Computed values

When AgGaSiSe₄ in I4̄ is calculated with r²SCAN+rVV10, the in-plane (ab) hole effective mass is 0.91 m_e and the effective hole mass along the crystallographic c axis is 1.7 m_e.

When Tl2CdGeS4 in I-42m is calculated with r²SCAN+rVV10, the in-plane (ab) hole effective mass is 0.51 m_e and the effective hole mass along the crystallographic c axis is 4.0 m_e.

When IrPSe in Pca2₁ is calculated with r²SCAN, the hole eff. mass (a direction) is 0.52 m_e, the effective hole mass along the crystallographic c axis is 0.96 m_e and the hole mass along the b-axis is 1.1 m_e.

When MgFeRhO₄ in P4₁22 is calculated with r²SCAN+U, the in-plane (ab) hole effective mass is 3.1 m_e and the effective hole mass along the crystallographic c axis is 5.0 m_e.